r2SCAN+rVV10//rev-vdW-DF2 run on CH3CH2CH2CH2 adsorbed on Si-terminated C49-TiSi2(021) (axes a < c < b) (remark: the same calculation in rev-vdW-DF2 missed its lab check) finished: reaction energy of formation from gaseous CH4 and gaseous H2 = 1.69 eV
r2SCAN ΔSCF on r2SCAN+rVV10 geometries run on TiN(111) with a complete O monolayer at the would-be N positions and 1/3 ML of H bound to O, surface O atom (bonded to 3 Ti, and to Hf of the adsorbate; level with the adsorbate-free surface's top heavy atom; one of 3 alike) beside the adsorbed product of the step O-H* + HfCl4 → O-HfCl3* + HCl, coverage 1.08 per nm² (remark: its lab check passed, but had no case like this; an idealized termination; the product may have lower forms) finished: O 1s core-level binding energy relative to E_F (calibrated against one experimental peak) = 530.70 eV